the gas-phase dissociative electron attachment e⁻ + Li(dmae) → Li⁻ + dmae (dmae: 2-dimethylaminoethoxo) was studied in r2SCAN-D4//ωB97X-D3(BJ) (remark: not checked against measurements), where its 0 K thermochemical limit for the reaction equals 3.36 eV.

Within r2SCAN+rVV10, one H2O molecule on free-standing pristine monolayer InSe (remark: r2SCAN+rVV10 missed its lab check on the few such cases measured) is found to have a physisorption binding energy E_b (negative for a bound state) of -0.159 eV.

a shorted capacitor of tetragonal (P4mm) BaTiO3 (001) between Ru-ended RuAl(001) electrodes (17 cation planes thick, ending in BaO, CsCl-type RuAl strained to fit the film, abrupt single-domain model) was studied in RPBE on r2SCAN+rVV10 geometries (remark: not checked against measurements; the electrode is strained by up to 5.9%; carriers spilled into the film in r2SCAN+rVV10, so barriers and fields reflect a pinned band edge, not the interface), where its electric field across the film thickness (negative when opposing the polarisation) equals -0.6 MV/cm.

Within hybrid DFT (HSE06), Sn on Se's site in free-standing monolayer 2H-MoSe2 (remark: the defect holds the carrier little better than the perfect sheet does; such values missed their lab check) is found to have a (2-/1-) double acceptor level above the valence band of 2.14 eV, a (2-/1-) double acceptor level below the conduction band of -0.16 eV and a position of the -1/-2 defect transition level relative to E_vac of -3.58 eV.

The Si_i defect in rhombohedral Sb2Te3 (space group R-3m) was studied in r2SCAN+rVV10, where its net atomic charge of Si from Bader analysis, defect charge state +2 equals 0.62 e.

Within r2SCAN+rVV10, Pd(acac)2 adsorbed on α-cristobalite SiO2(101) with 4.9 single silanols per nm² (intact molecule, surface coverage 0.61 nm^-2) is found to have a distortion energy of the surface on adsorption of 0.40 eV, a ΔE_def of the adsorbate of 0.10 eV, an interaction energy of the deformed adsorbate and surface of -2.04 eV and a change in nonlocal dispersion energy on adsorption of -0.66 eV.

the gas-phase electron-impact dissociative ionization e + ReCl3 → ReCl2⁺ + Cl + 2e was studied in B2GP-PLYP-D3(BJ)//ωB97X-D3(BJ) (remark: not checked against measurements), where its 0 K thermochemical limit for the reaction equals 12.14 eV.

An ordered monolayer of the thiol C4H10S (R-SH → RS* + ½ H2, R = butyl) on clean Ni(111) single-crystal surface (grafting density 5.5 molecules/nm², 2 per simulation cell) was studied in rev-vdW-DF2 (remark: this kind of calculation missed its lab check; such changes were mostly too negative), where its Φ_coated − Φ_uncoated equals -1.79 eV.